| compound | space group | case | method | remark | result |
|---|---|---|---|---|---|
| magnesium scandium telluride (Mg3ScTe4) | Cmmm, no. 65 | same cell size and shape as Mg3YTe4 | PBEsol | - | average DOS within approximately ±0.2 eV of the Fermi level 0.569 states/eV per atom |
| Ta-Co-Ag compound TaCoAg | Cmcm, no. 63 | under uniaxial strain of -0.8% in the [010] direction | r²SCAN | - | average DOS within approximately ±0.2 eV of the Fermi level 0.593 states/eV per atom; energy relative to the unstrained structure 0.559 meV atom⁻¹; σ (uniaxial, tension positive) -1.272 GPa |
| scandium yttrium gallium phosphide (Sc2Y2GaP5) | R-3m, no. 166 | - | HLE17 | - | average DOS within approximately ±0.2 eV of the Fermi level 0.110 states/eV per atom |
| titanium cadmium carbide (Ti6Cd2C) | Fm-3m, no. 225 | - | PBEsol | - | average DOS within approximately ±0.2 eV of the Fermi level 1.410 states/eV per atom; DOS spin polarization near E_F 10.83 %; highest spin moment of any atom 0.122 μ_B |
| Cr-Rh compound CrRh3 | Pm-3m, no. 221 | - | PBEsol | - | average DOS within approximately ±0.2 eV of the Fermi level 0.908 states/eV per atom; average electron speed at the Fermi level 4.959 10⁵ m/s; DOS spin polarization near E_F 39.12 %; highest spin moment of any atom 1.673 μ_B; MAE per atom (> 0 for easy axis) 0.000 meV atom⁻¹; MAE density (easy axis if positive) 0.000 MJ/m³ |
| Ba2Cu2AsSbF2 | P4mm, no. 99 | -2.4% isotropic strain within the (001) plane | r²SCAN | - | average DOS within approximately ±0.2 eV of the Fermi level 0.387 states/eV per atom; mean in-plane stress σ_∥ (positive = tensile) -1.917 GPa |
| CGeSi3 | Imm2, no. 44 | - | PBEsol | - | average DOS within approximately ±0.2 eV of the Fermi level 0.061 states/eV per atom |
| Co-Ag-Al compound Co3AgAl4 | P3m1, no. 156 | - | LDA | - | average DOS within approximately ±0.2 eV of the Fermi level 0.874 states/eV per atom; DOS spin polarization near E_F -38.37 %; highest spin moment of any atom 1.334 μ_B |
| Y-Au-Cd compound Y4AuCd | P4/mmm, no. 123 | - | SCAN+rVV10 | - | average DOS within approximately ±0.2 eV of the Fermi level 1.604 states/eV per atom |
| Zr2AuGa3 | R-3m | +2.4% biaxial strain in the (11-20) plane, other dimensions held | PBEsol | - | average DOS within approximately ±0.2 eV of the Fermi level 0.548 states/eV per atom; energy relative to the unstrained structure 18.36 meV atom⁻¹; mean in-plane stress σ_∥ (positive = tensile) 6.927 GPa |
| LaSmRh4Si4 | Cmmm | +0.5% biaxial strain in the (010) plane | HSE06 | - | average DOS within approximately ±0.2 eV of the Fermi level 0.358 states/eV per atom; DOS spin polarization near E_F 9.19 % |
| Ti2Ir2Co2ZnAl | P-4m2, no. 115 | - | HSE06 | doubtful | average DOS within approximately ±0.2 eV of the Fermi level 0.197 states/eV per atom; DOS spin polarization near E_F 91.96 %; highest spin moment of any atom 1.485 μ_B |